crystal & case & theory & remark & Ti 2p3/2 core-level binding energy relative to EF (calibrated against one experimental peak) [eV] \\
\hline
clean TiN(100) slab & surface Ti atom (bonded to 5 N, and to N of the adsorbate; level with the adsorbate-free surface's top heavy atom; one of 3 alike) beside the adsorbed product of the step Ta(NtBu)(NEt2)3 → Ta(NtBu)(NEt2)2* + NEt2*, adsorbate coverage of 0.86 per nm² & PBEsol ΔSCF on r2SCAN+rVV10 geometries & its lab check passed, but had no case like this; its calibration, in a metal, may not carry over; the product may have lower forms & 454.88 \\
bare TiSi2 (001) substrate (C54 phase) & surface Ti atom (bonded to H and 8 Si, and to Si of the adsorbate; 0.1 Å above the adsorbate-free surface's top heavy atom) beside intact adsorbed SiH3(NiPr2), adsorbate coverage of 0.64 per nm² & PBEsol ΔSCF on r2SCAN+rVV10 geometries & its lab check passed, but had no case like this; the thin slab distorts; the surface is metastable, as it has a lower form; its calibration, in a metal, may not carry over; a bond of the surface opens & 453.80 \\